First-principles data

compound & case & method & remark & result \\
\hline
fluorinated m-HfO₂(001) with 7.6 bridging F/nm² & C atom (bonded to H, O and 2 C) of intact adsorbed iPrOH, coverage 0.95 per nm² & r²SCAN ΔSCF on r²SCAN+rVV10 geometries & its lab check passed, but had no case like this; one of several forms of this termination; the surface is metastable, as it has a lower form & core-level C 1s binding energy (from the vacuum level of the adsorbate-free surface, calibrated to one measured line) 292.38 eV \\
hydroxylated m-ZrO₂(-111) slab with 4.5 bridge-bonded OH per nm² of surface & C atom (bonded to O and W; one of 6 alike) of intact adsorbed W(CO)6, coverage 0.75 per nm² & PBEsol ΔSCF on r²SCAN+rVV10 geometries & its lab check passed, but had no case like this; less sure, as electrons probably drifted into a level that the hole pulls down & core-level C 1s binding energy (from the vacuum level of the adsorbate-free surface, calibrated to one measured line) 292.70 eV \\
bare zinc-blende ZnS(110) & C atom (bonded to 3 H and C; one of 2 alike) of intact adsorbed acetylacetone (enol), coverage 0.82 per nm² & HSE06 ΔSCF on r²SCAN+rVV10 geometries & its lab check passed, but had no case like this & core-level C 1s binding energy (from the vacuum level of the adsorbate-free surface, calibrated to one measured line) 291.22 eV \\
pristine NiSi(010) in the Pnma setting with b as the smallest lattice parameter & C atom (bonded to H and 2 C) of intact adsorbed Ru(EtCp)2, coverage 0.44 per nm² & PBEsol ΔSCF on r²SCAN+rVV10 geometries & its lab check passed, but had no case like this; the thin slab distorts; the surface is metastable, as it has a lower form; partly dissociated, with a bond stretched by over 18% & core-level C 1s binding energy (from the Fermi level, calibrated to one measured line) 284.03 eV \\
hydroxylated wurtzite ZnO(0001), with 5.6 bridging OH per nm² & C atom (in C8H21N2Sn; bonded to 3 H and C; one of 3 alike) of the adsorbed product of the step O-H* + Sn(tBu)(NMe2)3 → O-Sn(tBu)(NMe2)2* + HNMe2, coverage 0.92 per nm² & PBEsol ΔSCF on r²SCAN+rVV10 geometries & its lab check passed, but had no case like this; the slab has an unscreened polarization field; the slab's own field lowers the top's lines by roughly 0.2 eV against the substrate's; the product may have lower forms & core-level C 1s binding energy (from the vacuum level of the adsorbate-free surface, calibrated to one measured line) 288.40 eV \\
amorphous SiO2 with 2.1 OSiMe3 and 2.1 OH per nm² & C atom (in C3H6O2; bonded to 2 O and C, and to C of the surface) of reacted EtCOOH (turned into C4H9O2 (with CH3 from the slab, on Si)), coverage 0.69 per nm² & PBEsol ΔSCF on r²SCAN+rVV10 geometries & its lab check passed, but had no case like this; one small patch, and a learned potential made the glass; the surface is metastable, as it has a lower form; other products may be lower & core-level C 1s binding energy (from the vacuum level of the adsorbate-free surface, calibrated to one measured line) 292.59 eV \\
β-Si₃N₄(0001) surface with 6.0 NH₂ and 6.0 NH groups per nm² & C atom (in a molecule with no bond to the surface; bonded to 3 H and O) of intact adsorbed Hf(MeCp)2Me(OMe), coverage 0.67 per nm² & HSE06 ΔSCF on r²SCAN+rVV10 geometries & its lab check passed, but had no case like this & core-level C 1s binding energy (from the vacuum level of the adsorbate-free surface, calibrated to one measured line) 290.38 eV \\
GaN(10-10), with one F on each top Ga and one H on each top N & C atom (in C8H25HfN4; bonded to 3 H and N; one of 8 alike) of reacted Hf(NMe2)4 (turned into C8H25HfN4 (with H from the slab, on F)), coverage 1.01 per nm² & r²SCAN ΔSCF on r²SCAN+rVV10 geometries & its lab check passed, but had no case like this; other products may be lower & core-level C 1s binding energy (from the vacuum level of the adsorbate-free surface, calibrated to one measured line) 291.34 eV \\
W(110), with half a layer of O in threefold hollows (2×1) & C atom (in C2H5Zn; bonded to 2 H, C and Zn) of the adsorbed product of the step ZnEt2 → ZnEt* + Et*, coverage 0.88 per nm² & RPBE ΔSCF on r²SCAN+rVV10 geometries & its lab check passed, but had no case like this; the product may have lower forms & core-level C 1s binding energy (from the Fermi level, calibrated to one measured line) 283.28 eV \\
bare RuAl(110) & C atom (bonded to H and 2 C, and to Ru of the surface; one of 4 alike) of intact adsorbed MgCp2, coverage 1.00 per nm² & r²SCAN ΔSCF on r²SCAN+rVV10 geometries & its lab check passed, but had no case like this; partly dissociated, with a bond stretched by over 18%; at best metastable, as a reacted form is lower & core-level C 1s binding energy (from the Fermi level, calibrated to one measured line) 283.93 eV \\
bare Ta(110) & C atom (bonded to 3 F and C; one of 2 alike) of intact adsorbed hexafluoroacetylacetone (enol), coverage 0.81 per nm² & r²SCAN ΔSCF on r²SCAN+rVV10 geometries & its lab check passed, but had no case like this & core-level C 1s binding energy (from the Fermi level, calibrated to one measured line) 291.63 eV \\
bare Mo(110) slab & C atom (bonded to 3 H and C; one of 3 alike) of intact adsorbed (3-aminopropyl)triethoxysilane, coverage 0.65 per nm² & PBEsol ΔSCF on r²SCAN+rVV10 geometries & its lab check passed, but had no case like this; the hole is probably overscreened in this small cell & core-level C 1s binding energy (from the Fermi level, calibrated to one measured line) 285.59 eV \\